Calculated properties

r²SCAN gives Ru2Nb2C3 [C2/m] (-1% biaxial strain in the (010) plane) a density of electronic states g(E) within roughly 0.2 eV on either side of the Fermi level of 0.338 states/eV per atom, a ΔE vs. the undeformed cell of 2.991 meV per atom and an average in-plane stress (tensile positive) of -4.015 GPa.
HSE12s predicts that Cu2 Ni3 Sn2 [C2/m, no. 12] has a density of electronic states g(E) within roughly 0.2 eV on either side of the Fermi level of 0.310 states/eV per atom.
LDA predicts that NaCl-type HgSe (starting from the halite prototype) has a density of electronic states g(E) within roughly 0.2 eV on either side of the Fermi level of 0.508 states/eV per atom and a ⟨vF⟩ of 7.141 10⁵ m/s.
PBEsol gives Cr1 Rh1 [Pmma, no. 51] (+3.6% [010]/[001] shear strain) a density of electronic states g(E) within roughly 0.2 eV on either side of the Fermi level of 1.003 states/eV per atom, a ⟨vF⟩ of 3.464 10⁵ m/s, a ΔE vs. the undeformed cell of 6.246 meV per atom and a σ_shear of 4.397 GPa.
LDA predicts that Mo1 Se3 [Imma, no. 74] has a density of electronic states g(E) within roughly 0.2 eV on either side of the Fermi level of 0.648 states/eV per atom.
LDA predicts that D022 NbAl3 [I4/mmm] (+2.25% shear strain between [100] and [001]) has a density of electronic states g(E) within roughly 0.2 eV on either side of the Fermi level of 0.160 states/eV per atom, a ⟨vF⟩ of 2.934 10⁵ m/s, a ΔE vs. the undeformed cell of 2.722 meV per atom and a σ_shear of 2.537 GPa.
r2SCAN+rVV10 predicts that S1 Ti1 [P6̄m2, no. 187] ((112̄0) biaxial strain, ε = +0.8%) has a density of electronic states g(E) within roughly 0.2 eV on either side of the Fermi level of 0.161 states/eV per atom and a ⟨vF⟩ of 2.389 10⁵ m/s.
HSE06 predicts that In2 Mg5 Pd1 [I4/mmm, no. 139] (remark: doubtful) has a density of electronic states g(E) within roughly 0.2 eV on either side of the Fermi level of 0.358 states/eV per atom.
PBEsol gives Al2 Cu1 Ni1 [Cmme, no. 67] (at the lattice parameters of IrCuAl₂) a density of electronic states g(E) within roughly 0.2 eV on either side of the Fermi level of 0.387 states/eV per atom.
HSEsol+SOC predicts that Bi-IV [Cmce, no. 64] ((010) biaxial strain, ε = -0.75%) has a density of electronic states g(E) within roughly 0.2 eV on either side of the Fermi level of 0.472 states/eV per atom.
BLYP predicts that delta-Pd₂Al₃ (+3.38% [0001]/[112̄0] shear strain) has a density of electronic states g(E) within roughly 0.2 eV on either side of the Fermi level of 0.233 states/eV per atom.
r²SCAN gives FeIr8 [I4/mmm] a density of electronic states g(E) within roughly 0.2 eV on either side of the Fermi level of 0.887 states/eV per atom, a spin polarization near EF of 13.43 %, a GH of 204.7 GPa, a Hill Young's modulus EH of 512.0 GPa, an elastic tensor component C11 of 641.0 GPa and an elastic tensor component C12 of 150.5 GPa.
r2SCAN+D3(BJ) gives Nb8 Rh1 [I4/mmm, no. 139] a density of electronic states g(E) within roughly 0.2 eV on either side of the Fermi level of 0.816 states/eV per atom.
r²SCAN predicts that Bi1 Se3 Te1 [P2₁/m, no. 11] (under 2 GPa) has a density of electronic states g(E) within roughly 0.2 eV on either side of the Fermi level of 0.301 states/eV per atom.
r²SCAN gives W [Im-3m] (-1.5% uniaxial strain along [110], other dimensions held) a density of electronic states g(E) within roughly 0.2 eV on either side of the Fermi level of 0.391 states/eV per atom, a ⟨vF⟩ of 8.536 10⁵ m/s, a ΔE vs. the undeformed cell of 6.721 meV per atom and an applied uniaxial stress (σ > 0 for tension) of -8.852 GPa.
LDA gives Ag8 Ni1 [I4/mmm, no. 139] ((001) biaxial strain, ε = +3%) (remark: doubtful) a density of electronic states g(E) within roughly 0.2 eV on either side of the Fermi level of 0.347 states/eV per atom.
HSE06 predicts that Ir1 Ni5 [P6̄2m, no. 189] (under 16 GPa) (remark: doubtful: the cells may be in different spin or electronic states, so their differences needn't come from the stated change) has a density of electronic states g(E) within roughly 0.2 eV on either side of the Fermi level of 0.350 states/eV per atom, a spin polarization near EF of -37.76 % and a highest spin magnetic moment among all atomic sites of 0.917 μB.
PBEsol predicts that Cr1 Ir4 [I4/m, no. 87] (remark: doubtful) has a density of electronic states g(E) within roughly 0.2 eV on either side of the Fermi level of 0.942 states/eV per atom.
PBEsol gives Co1 Fe2 Ni5 [Pmmm, no. 47] (-1.2% [001] uniaxial strain) a density of electronic states g(E) within roughly 0.2 eV on either side of the Fermi level of 0.663 states/eV per atom, a spin polarization near EF of -54.04 %, a highest spin magnetic moment among all atomic sites of 2.748 μB, a ΔE vs. the undeformed cell of 0.833 meV per atom and an applied uniaxial stress (σ > 0 for tension) of -2.089 GPa.
HSE03 predicts that Pd1 Pt1 Si2 [P4mm, no. 99] (-1% [100] uniaxial strain) has a density of electronic states g(E) within roughly 0.2 eV on either side of the Fermi level of 0.150 states/eV per atom, a ⟨vF⟩ of 8.738 10⁵ m/s, a ΔE vs. the undeformed cell of 0.115 meV per atom and an applied uniaxial stress (σ > 0 for tension) of -0.429 GPa.
PBEsol predicts that Ge2 Ta2 Ti1 [P4/mbm, no. 127] (+4.5% [001]/[100] shear strain) has a density of electronic states g(E) within roughly 0.2 eV on either side of the Fermi level of 0.344 states/eV per atom, a ΔE vs. the undeformed cell of 13.74 meV per atom and a σ_shear of 6.105 GPa.
vdW-DF2 predicts that WSi4C5 [R3m] has a density of electronic states g(E) within roughly 0.2 eV on either side of the Fermi level of 0.181 states/eV per atom.
r²SCAN gives B1 Pd2 [Pnnm, no. 58] a density of electronic states g(E) within roughly 0.2 eV on either side of the Fermi level of 0.263 states/eV per atom.
LDA predicts that Al1 Mn1 [Pm3̄m, no. 221] (+1% biaxial (110) strain at constant perpendicular cell length) has a density of electronic states g(E) within roughly 0.2 eV on either side of the Fermi level of 1.222 states/eV per atom, a ⟨vF⟩ of 2.281 10⁵ m/s, a spin polarization near EF of -73.39 % and a highest spin magnetic moment among all atomic sites of 1.904 μB. In experiments on unstrained Al1 Mn1 (τ, P4/mmm), the ordered moment is 1.94 μB (for Mn).
r²SCAN predicts that YCo2Si2 [I4/mmm] (at 5 GPa) has a density of electronic states g(E) within roughly 0.2 eV on either side of the Fermi level of 0.455 states/eV per atom.
vdW-DF2 gives Ba1 Co1 Ge2 Pb1 [I4mm, no. 107] (at the lattice parameters of BaPbRhGe₂) a density of electronic states g(E) within roughly 0.2 eV on either side of the Fermi level of 0.822 states/eV per atom.
HSE06 gives AuAgGa2 [Cmcm] (on the lattice of AuZnGa2) a density of electronic states g(E) within roughly 0.2 eV on either side of the Fermi level of 0.287 states/eV per atom.
PBEsol predicts that Ga3 La2 Ni4 Zn1 [P4̄m2, no. 115] (+2.4% [110] uniaxial strain) has a density of electronic states g(E) within roughly 0.2 eV on either side of the Fermi level of 0.772 states/eV per atom and an applied uniaxial stress (σ > 0 for tension) of 0.170 GPa.
LDA predicts that In1 Ni3 [Pm3̄m, no. 221] (+3% [001]/[110] shear strain) has a density of electronic states g(E) within roughly 0.2 eV on either side of the Fermi level of 1.396 states/eV per atom, a ⟨vF⟩ of 1.971 10⁵ m/s, a highest spin magnetic moment among all atomic sites of 0.000 μB, a spin polarization near EF of -29.08 %, a ΔE vs. the undeformed cell of 3.818 meV per atom and a σ_shear of 3.319 GPa.
LDA predicts that S6 Sn1 W2 [P3m1, no. 156] has a density of electronic states g(E) within roughly 0.2 eV on either side of the Fermi level of 0.076 states/eV per atom.
LDA gives Ag2 Br6 Mo1 [R3̄, no. 148] (+1% [112̄0] uniaxial strain) a density of electronic states g(E) within roughly 0.2 eV on either side of the Fermi level of 0.525 states/eV per atom, a spin polarization near EF of 99.82 % and a highest spin magnetic moment among all atomic sites of 1.729 μB.
rMS-RPBEl gives Al2 Ru3 Ti2 W1 [P4mm, no. 99] a density of electronic states g(E) within roughly 0.2 eV on either side of the Fermi level of 0.663 states/eV per atom.